Simulation summary

Ru(0001), with a full layer of H in fcc hollows, surface Ru atom (bonded to 2 H and 9 Ru; level with the adsorbate-free surface's top heavy atom; one of 3 alike) beside reacted SiMe3(NEt2) (turned into C7H20NSi (with H from the slab, with no bond to the surface)), coverage 0.99 per nm² / PBEsol ΔSCF on r²SCAN+rVV10 geometries (remark: its lab check passed, but had no case like this; other products may be lower) / binding energy E_b of the ruthenium 3d5/2 level with respect to the Fermi energy after calibration to one experimental line: 279.72 eV / ΔBE(Ru 3d5/2) vs. the substrate peak: -0.27 eV
RuAl(110) (clean surface), surface Ru atom (bonded to 6 Al and 4 Ru, and to O of the adsorbate; 0.1 Å above the adsorbate-free surface's top heavy atom) beside intact adsorbed iPrOH, surface coverage 1.00 nm⁻² / RPBE ΔSCF on r²SCAN+rVV10 geometries (remark: its lab check passed, but had no case like this; its calibration, in a metal, may not carry over) / binding energy E_b of the ruthenium 3d5/2 level with respect to the Fermi energy after calibration to one experimental line: 278.81 eV